First-principles data

Ru2Co11NiZn2 (I4/mmm), -2% biaxial strain in the (001) plane / PET-OMat-S (machine-learned potential) / total energy per atom referenced to zero strain: 7.000 meV per atom / mean in-plane stress (negative in compression): -4.891 GPa
sodium bismuth disulfide (Pm, monoclinic) / GGA-PBEsol / volume per atom: 23 A^3/atom
ZrS (P4/nmm), -2% uniaxial strain along [100] / LAK / calculated E_gap: 0.0 eV [experiment: unstrained ZrS (NaCl type, Fm-3m): band gap = 0 eV (a metal, no gap)]
hexagonal chromium disilicide / PET-OMat-S (machine-learned potential) / heat of formation: -0.3 eV/atom [experiment: formation enthalpy = -23.1 kcal/mol, or -0.334 eV/atom (298 K)]
C5H6N2O5 (P-1, triclinic), at 6 gigapascals / HSE06+D3 / volumetric mass density: 2.192 g/cc / mean nearest-neighbour distance: 1.114 Å / shortest C–X distance (X in the first shell): 1.072 Å / maximum first-shell bond length around carbon: 1.480 Å / ΔV/V0: -19.86 %
PdPtAgZn (I4/mmm, tetragonal) / GGA-PBEsol / c33: 193.1 GPa / c44: 90.08 GPa / Poisson's ratio from the Hill-averaged bulk and shear moduli: 0.375 / longitudinal wave velocity of the polycrystalline aggregate: 4.238 km/s / vt (polycrystal): 1.895 km/s / θD^el: 259.7 K
Cs2Na2HfSe4 (C222, orthorhombic) / r²SCAN / calculated E_gap: 3.1 eV
Ti4MoGeSi2 (Imm2), -2.4% biaxial strain in the (001) plane / HISS / D(E) averaged from about 0.2 eV below to about 0.2 eV above EF: 0.355 states/eV per atom / total energy per atom referenced to zero strain: 11.29 meV per atom / mean in-plane stress (negative in compression): -5.638 GPa
NiCo6In (P4/mmm, tetragonal) / GGA-PBEsol / arithmetic mean of the Voigt and Reuss shear moduli: 72.59 GPa / Hill Young's modulus EH: 194.1 GPa / c11: 252.9 GPa / c12: 171.9 GPa / c13: 170.6 GPa / c33: 249.7 GPa
TaHf2C2 (R-3m) / r²SCAN / volumetric mass density: 13.27 g/cc / mean nearest-neighbour distance: 2.244 Å / cell length a: 3.231 Å / c-axis lattice parameter: 23.33 Å / average nearest-neighbor distance at the 3-coordinate Hf site: 2.238 Å
Nb5Se4 (I4/m, tetragonal), +1.5% uniaxial strain parallel to [100] / PET-OMAD-S (machine-learned potential) / volume per atom: 18 A^3/atom
MgSn5O6 (P4mm, tetragonal) / r2SCAN+D3(BJ) / heat of formation: -1.6 eV/atom